gaseous IrF6, name: iridium hexafluoride by B2GP-PLYP-D3(BJ)//ωB97X-D3(BJ) (remark: not checked against measurements; includes a large, rough spin-orbit shift) -> vertical electron affinity 5.42 eV, adiabatic electron affinity EA_ad 5.73 eV, vertical detachment energy of the anion 5.96 eV
gaseous AlH, name: aluminium monohydride by PBE0-D3(BJ)//ωB97X-D3(BJ) (remark: not checked against measurements) -> vertical electron affinity 0.30 eV
gaseous AsI2, name: arsenic diiodide by PBE0-D3(BJ)//ωB97X-D3(BJ) (remark: not checked against measurements; probably a little low, as the bonds to iodine come out too short) -> vertical electron affinity 1.82 eV
gaseous IrI4, name: iridium tetraiodide by ωB97M-V//ωB97X-D3(BJ) (remark: not checked against measurements; probably a little low, as the bonds to iodine come out too short) -> vertical electron affinity 3.54 eV
gaseous VO2Cl, name: chlorodioxovanadium by r²SCAN-D4//ωB97X-D3(BJ) (remark: not checked against measurements) -> vertical electron affinity 2.52 eV, adiabatic electron affinity EA_ad 2.88 eV
gaseous GaI, name: gallium monoiodide by ωB97M-V//ωB97X-D3(BJ) (remark: not checked against measurements; probably a little low, as the bonds to iodine come out too short) -> vertical electron affinity 0.30 eV, vertical detachment energy of the anion 0.54 eV
gaseous HfH, name: hafnium monohydride by r²SCAN-D4//ωB97X-D3(BJ) (remark: not checked against measurements) -> vertical electron affinity 0.54 eV, adiabatic electron affinity EA_ad 0.51 eV, vertical detachment energy of the anion 0.64 eV
gaseous SnCl3I, name: trichloroiodotin by B2GP-PLYP-D3(BJ)//ωB97X-D3(BJ) (remark: not checked against measurements; probably a little low, as the bonds to iodine come out too short) -> vertical electron affinity 1.50 eV, vertical detachment energy of the anion 3.51 eV
gaseous HfI, name: hafnium monoiodide by r²SCAN-D4//ωB97X-D3(BJ) (remark: not checked against measurements; probably a little low, as the bonds to iodine come out too short) -> vertical electron affinity 0.87 eV, vertical detachment energy of the anion 1.05 eV
gaseous PdF3, name: palladium trifluoride by CCSD(T)//ωB97X-D3(BJ) (remark: not checked against measurements) -> vertical electron affinity 4.39 eV, adiabatic electron affinity EA_ad 4.77 eV, vertical detachment energy of the anion 5.08 eV
gaseous Ta(NMe2), name: (dimethylamido)tantalum by r²SCAN-D4//ωB97X-D3(BJ) (remark: not checked against measurements) -> vertical electron affinity 0.16 eV, adiabatic electron affinity EA_ad 0.21 eV, vertical detachment energy of the anion 0.27 eV
gaseous MoCl(CO), name: carbonylchloromolybdenum by r²SCAN-D4//ωB97X-D3(BJ) (remark: not checked against measurements; an electronic state is unsure) -> vertical electron affinity 1.15 eV
gaseous Rh(OH), name: hydroxorhodium by ωB97M-V//ωB97X-D3(BJ) (remark: not checked against measurements; spin-contaminated; not a one-electron transition, so may not be a spectrum's first strong band) -> vertical electron affinity 0.85 eV
gaseous SnI4, name: tin tetraiodide by B2GP-PLYP-D3(BJ)//ωB97X-D3(BJ) (remark: not checked against measurements; probably a little low, as the bonds to iodine come out too short) -> vertical electron affinity 1.80 eV, vertical detachment energy of the anion 2.94 eV
gaseous Ni(CO)2(PF3), name: dicarbonyl(trifluorophosphine)nickel by ωB97M-V//ωB97X-D3(BJ) (remark: not checked against measurements) -> vertical electron affinity 0.90 eV, adiabatic electron affinity EA_ad 1.17 eV, vertical detachment energy of the anion 1.40 eV
gaseous Cu(hfac)(vtms), name: (hexafluoroacetylacetonato)(vinyltrimethylsilane)copper by B2GP-PLYP-D3(BJ)//ωB97X-D3(BJ) (remark: not checked against measurements) -> vertical electron affinity 0.70 eV, adiabatic electron affinity EA_ad 1.36 eV, vertical detachment energy of the anion 1.68 eV